Computed values

We ran PBEsol on Sr2CrF6 (Cmce) and found that its formation energy per atom is -3.3 eV/atom.

When VMoP2 (P63/mmc) (on the lattice of MnMoP2) is calculated with PET-OMat-S (machine-learned potential), the polycrystalline shear modulus in the Voigt-Reuss-Hill approximation is 108.9 GPa, the VRH-averaged elastic modulus E is 278.2 GPa, the c11 is 260.8 GPa, the c12 is 122.0 GPa, the c13 is 212.5 GPa and the c33 is 436.4 GPa.

We ran LDA on CrNi₃ (Pmmm) (+0.5% biaxial strain in the (001) plane) and found that its mean atomic volume is 10 Å3/atom.

When CHF₃ (P6₃) (at 8 GPa) is calculated with rVV10 (remark: doubtful: two programs disagree under rVV10), the conduction-band effective mass is 3.10 m_0.

When MgPb₃SnSe₅ (R3m) is calculated with MACE-MPA-0 (machine-learned potential) (remark: without LO-TO splitting), the top zone-centre optical mode is 231 cm-1.

When Ni₂GeSi (P4/nmm) (+1.5% biaxial strain in the (001) plane) is calculated with PBEsol, the mean atomic volume is 12 Å3/atom.

When ZrPo (P6₃/mmc) (+0.5% uniaxial strain along [1-100]) is calculated with PBEsol+SOC, the theoretical bandgap energy is 0.0 eV.

When Ga₃NBi₂ (P4/mmm) is calculated with N12, the mean atomic volume is 20 Å3/atom.